First-principles data

In3Zr4SnTe4 (P-42m, tetragonal) was studied in r2SCAN, where its shear modulus G equals 55 GPa and its Young's modulus E equals 137 GPa. Within r2SCAN, Mg2ZnSeS2 (Cmc21, orthorhombic) is found to have a shear modulus G of 23 GPa and a Young's modulus E of 61 GPa. Cr3Si (Pm-3n) was studied in r2SCAN, where its shear modulus G equals 160 GPa and its Young's modulus E equals 353 GPa. Experiment gives Cr3Si (Pm-3n) a shear modulus of 137 GPa and a Young's modulus of 351 GPa. Mg2IrB2 (P4/mbm, tetragonal) was studied in PBEsol, where its shear modulus G equals 84 GPa and its Young's modulus E equals 214 GPa. Within r2SCAN, Hf7ZrO16 (I-4m2) is found to have a shear modulus G of 64 GPa and a Young's modulus E of 174 GPa. Within r2SCAN, MgZr3N (Cmcm, orthorhombic) is found to have a shear modulus G of 66 GPa and a Young's modulus E of 164 GPa. Within r2SCAN, Sr(BF4)2 (strontium tetrafluoroborate) (P-4n2, tetragonal) is found to have a shear modulus G of 5 GPa and a Young's modulus E of 14 GPa. Within r2SCAN, perovskite-type YRh3B is found to have a shear modulus G of 93 GPa and a Young's modulus E of 240 GPa. Within r2SCAN, Mn2Fe3Si (P63/mmc, hexagonal) is found to have a shear modulus G of 85 GPa and a Young's modulus E of 208 GPa. Within r2SCAN, Rb3LuNb2O8 (P-3m1, trigonal) is found to have a shear modulus G of 27 GPa and a Young's modulus E of 67 GPa. Hf2OsZn (P4/mmm, tetragonal) was studied in r2SCAN, where its shear modulus G equals 95 GPa and its Young's modulus E equals 240 GPa. HfTi3Fe4Sb4 (I-42m, tetragonal) was studied in r2SCAN, where its shear modulus G equals 67 GPa and its Young's modulus E equals 167 GPa. Hf2Si (I4/mcm) was studied in r2SCAN, where its shear modulus G equals 109 GPa and its Young's modulus E equals 263 GPa. V2CoOs (P4/mmm, tetragonal) was studied in r2SCAN, where its shear modulus G equals 107 GPa and its Young's modulus E equals 282 GPa. HfSi (hafnium monosilicide) (I41/amd, tetragonal) was studied in r2SCAN, where its shear modulus G equals 99 GPa and its Young's modulus E equals 246 GPa. Ni8Ga4N (P4/mmm, tetragonal) was studied in r2SCAN, where its shear modulus G equals 57 GPa and its Young's modulus E equals 156 GPa. Within r2SCAN, ZrTa2B6 (P6/mmm, hexagonal) is found to have a shear modulus G of 230 GPa and a Young's modulus E of 546 GPa. Within r2SCAN, Nb9Zn3Ga2C4 (P-6m2, hexagonal) is found to have a shear modulus G of 95 GPa and a Young's modulus E of 240 GPa. Within PBEsol, Ta2W2Re (I4/mmm, tetragonal) is found to have a shear modulus G of 144 GPa and a Young's modulus E of 371 GPa. Within r2SCAN, Ti3NbC3H (R3m, rhombohedral) is found to have a shear modulus G of 159 GPa and a Young's modulus E of 386 GPa. Tc4N (P2/m, monoclinic) was studied in r2SCAN, where its shear modulus G equals 123 GPa and its Young's modulus E equals 328 GPa. Within r2SCAN, ScMn2SiC (Cmcm, orthorhombic) is found to have a shear modulus G of 86 GPa and a Young's modulus E of 218 GPa. Within r2SCAN+rVV10, Ba4PdN2Br (R-3m, rhombohedral) is found to have a shear modulus G of 13 GPa and a Young's modulus E of 36 GPa. SrLa5Ga5SiO18 (P3) was studied in r2SCAN, where its shear modulus G equals 82 GPa and its Young's modulus E equals 215 GPa. Within r2SCAN+rVV10, Y3Si2Te2 (P-6m2, hexagonal) is found to have a shear modulus G of 43 GPa and a Young's modulus E of 109 GPa. Sc6ON2 (P-3m1, trigonal) was studied in r2SCAN, where its shear modulus G equals 49 GPa and its Young's modulus E equals 127 GPa. cubic spinel zinc silicate was studied in r2SCAN, where its shear modulus G equals 83 GPa and its Young's modulus E equals 220 GPa. Within r2SCAN, ScTi3V4W4B8C4 (Amm2, orthorhombic) is found to have a shear modulus G of 186 GPa and a Young's modulus E of 460 GPa. Pt5InTe2 (I4/mmm, tetragonal) was studied in r2SCAN, where its shear modulus G equals 33 GPa and its Young's modulus E equals 79 GPa. TiRh3IrAl (P4/mmm, tetragonal) was studied in r2SCAN, where its shear modulus G equals 137 GPa and its Young's modulus E equals 347 GPa. Ti9C4 (P31m, trigonal) was studied in r2SCAN, where its shear modulus G equals 81 GPa and its Young's modulus E equals 205 GPa. Within r2SCAN, Sr3Mo4O12 (Im-3m) is found to have a shear modulus G of 108 GPa and a Young's modulus E of 275 GPa.